DFT results

r²SCAN run on Mg2(PO4)(OH) (Pnma) finished: hole effective mass along [010] = 7.3 m_0, mh* along a = 9.8 m_0, c-axis hole effective mass = 45 m_0
r²SCAN+U run on NiMg2SbO6 (P21/m) finished: hole effective mass mh* at 11° to the [10−1] axis = 1.7 m_0, hole effective mass mh* at 12° to the [101] axis = 3.2 m_0, hole effective mass along [010] = 3.8 m_0
r²SCAN run on HoTbNa2S4 (P2/m) finished: mh* along a = 0.78 m_0, hole effective mass along [010] = 0.80 m_0, hole effective mass perpendicular to the ab plane = 2.6 m_0
r²SCAN+rVV10 run on Ba2SbI (R-3m) finished: in-plane (ab) hole effective mass = 1.9 m_0, c-axis hole effective mass = 3.6 m_0
r²SCAN+rVV10 run on ordered Cs0.5Rb0.5S (Pnma) finished: hole effective mass along [010] = 1.5 m_0, c-axis hole effective mass = 5.3 m_0, mh* along a = 12 m_0
r²SCAN run on Na2S2O3 (P21/c) finished: hole effective mass at 15° from the a axis = 7.3 m_0, hole eff. mass (15° from ab-plane normal) = 38 m_0
r²SCAN+rVV10 run on Bi2K8Se (Immm) finished: mh* along a = 1.0 m_0, c-axis hole effective mass = 4.5 m_0, hole effective mass along [010] = 4.9 m_0
r²SCAN+U run on Mn2CeBa3O9 (P-3m1) finished: in-plane (ab) hole effective mass = 2.5 m_0, c-axis hole effective mass = 6.5 m_0
r²SCAN+rVV10 run on CuK5As2 (R-3m) finished: in-plane (ab) hole effective mass = 3.8 m_0, c-axis hole effective mass = 3.7 m_0
r²SCAN+rVV10 run on Bi2SnS4 (Pnma) finished: hole effective mass along [010] = 0.25 m_0, c-axis hole effective mass = 1.2 m_0, mh* along a = 1.7 m_0
r²SCAN+U run on Fe2H3P3O9 (P63/m) finished: in-plane (ab) hole effective mass = 18 m_0, c-axis hole effective mass = 8.3 m_0
r²SCAN run on TcSr2K3O6 (C2/m) finished: mh* along a = 2.8 m_0
r²SCAN run on CuCrHfSe4 (Imma) finished: mh* along a = 0.33 m_0, c-axis hole effective mass = 0.61 m_0, hole effective mass along [010] = 0.90 m_0
r²SCAN run on ThPb2Ba3O9 (P-3m1) finished: in-plane (ab) hole effective mass = 0.78 m_0, c-axis hole effective mass = 0.81 m_0
r²SCAN run on Zr2SrF10 (C2/c) finished: valence-band hole effective mass at an angle of 9° to c = 7.3 m_0, hole effective mass along [010] = 31 m_0, hole mass 9° off the bc-plane normal = 47 m_0
r²SCAN run on Cs2KZn2F7 (I4/mmm) finished: in-plane (ab) hole effective mass = 2.2 m_0